Calculated properties

Dy3CrS6 [Pnnm] | HSE | Young's modulus calculated with HSE06: 127 GPa | shear modulus: 50 GPa | HSE06 bulk modulus: 92 GPa | isotropic aggregate Poisson's ratio: 0.269
Ti4O7 [P-1] | HSE | Young's modulus calculated with HSE06: 215 GPa | elastic shear modulus μ at the HSE06 level: 82 GPa | bulk modulus (K): 189.1 GPa
Rb2Cu2Cl5 [Pnma] | HSE | Young's modulus calculated with HSE06: 10 GPa | elastic shear modulus μ at the HSE06 level: 4 GPa | bulk modulus (K): 4.63 GPa
BaSn3O4 [P-62c] | HSE | Young's modulus calculated with HSE06: 54 GPa | shear modulus: 21 GPa | bulk modulus (K): 38 GPa | θ_Debye: 234.1 K
KBi5S8 [Cm] | HSE | Young's modulus calculated with HSE06: 24 GPa | shear modulus: 10 GPa | bulk modulus (K): 18 GPa | minimum single-crystal shear modulus G_min: 3.4 GPa | ν_min: -0.240
K2MnSn3O8 [R3m] | HSE | Young's modulus calculated with HSE06: 67 GPa | shear modulus: 25 GPa | bulk modulus (K): 70 GPa | P-wave velocity V_P: 4.789 km s⁻¹
La4Si2O7Se3 [I41/amd] | HSE | Young's modulus calculated with HSE06: 121 GPa | elastic shear modulus μ at the HSE06 level: 46 GPa | HSE06 bulk modulus: 105 GPa | specific modulus: 21.0 GPa cm³/g
SrV2O5 [Pmmn] | HSE | Young's modulus calculated with HSE06: 116 GPa | elastic shear modulus μ at the HSE06 level: 47 GPa | bulk modulus (K): 74.3 GPa
Ni5O6 [C2/m] | HSE | Young's modulus calculated with HSE06: 231 GPa | elastic shear modulus μ at the HSE06 level: 91 GPa | HSE06 bulk modulus: 163 GPa | Z_ac: 41.89 MRayl
ScVO3 [Pnma] | HSE | Young's modulus calculated with HSE06: 207 GPa | shear modulus: 77.8 GPa | HSE06 bulk modulus: 207 GPa | isotropic aggregate Poisson's ratio: 0.333
La3FeO6 [Cmc21] | HSE | Young's modulus calculated with HSE06: 128 GPa | shear modulus: 49 GPa | bulk modulus (K): 121.6 GPa | minimum single-crystal shear modulus G_min: 35.9 GPa
Li3Ni4SbO8 [I4/mmm] | HSE | Young's modulus calculated with HSE06: 226 GPa | elastic shear modulus μ at the HSE06 level: 90 GPa | HSE06 bulk modulus: 156 GPa | Z_ac: 39.73 MRayl